{"formula": "a-InGaZnO4 cooled at a rate of 3 × 10¹² K/s", "case": "Zn atom (neighbours O at 1.93, 1.98 and 1.99 Å; nearest metal Ga at 2.99 Å; 2.12 Å from the defect) at an O vacancy (charge +1; the missing O was bonded to 1 In, 1 Ga and 2 Zn; nearest metals Ga at 1.8 Å, Zn at 2.1 Å, Zn at 2.5 Å, In at 2.6 Å and Ga at 3.5 Å)", "xc": "r²SCAN", "remark": "not checked against measurements; a learned potential made the glass; it may ionize in a larger cell; the isotropic part lacks core polarization; this form is never the stable one in HSE06", "isotropic ⁶⁷Zn hyperfine coupling [MHz]": 166, "principal ⁶⁷Zn hyperfine value (smallest in size) [MHz]": 158, "principal ⁶⁷Zn hyperfine value (middle in size) [MHz]": 159, "principal ⁶⁷Zn hyperfine value (largest in size) [MHz]": 181}
{"formula": "gallium zinc oxide (amorphous, 1 Ga per 5 Zn)", "case": "Zn atom (neighbours O at 1.93, 2.06 and 2.10 Å; nearest metal Zn at 2.90 Å; 1.84 Å from the defect) with the most spin in its sphere at an O vacancy (charge +1; the missing O was bonded to 4 Zn; nearest metals Zn at 1.8 Å, Zn at 2.3 Å, Zn at 2.5 Å, Zn at 2.7 Å and Zn at 3.1 Å)", "xc": "HSE06 on r2SCAN geometries", "remark": "not checked against measurements; a learned potential made the glass; it may ionize in a larger cell; the isotropic part lacks core polarization; this form is never the stable one in HSE06", "isotropic ⁶⁷Zn hyperfine coupling [MHz]": 547, "principal ⁶⁷Zn hyperfine value (smallest in size) [MHz]": 537, "principal ⁶⁷Zn hyperfine value (middle in size) [MHz]": 537, "principal ⁶⁷Zn hyperfine value (largest in size) [MHz]": 566}
{"formula": "amorphous Ga-Zn oxide (Ga:Zn = 1:1)", "case": "Zn atom (neighbours O at 1.91, 2.00, 2.06 and 2.09 Å; nearest metal Zn at 2.66 Å; 4.35 Å from the defect) at an O vacancy (charge +1; the missing O was bonded to 2 Ga and 2 Zn; nearest metals Ga at 1.7 Å, Zn at 2.0 Å, Ga at 2.5 Å, Zn at 2.7 Å and Zn at 2.9 Å)", "xc": "LAK on r2SCAN geometries", "remark": "not checked against measurements; a learned potential made the glass; the isotropic part lacks core polarization; this form is never the stable one in HSE06", "isotropic ⁶⁷Zn hyperfine coupling [MHz]": 8.8, "principal ⁶⁷Zn hyperfine value (smallest in size) [MHz]": 8.5, "principal ⁶⁷Zn hyperfine value (middle in size) [MHz]": 8.5, "principal ⁶⁷Zn hyperfine value (largest in size) [MHz]": 9.4}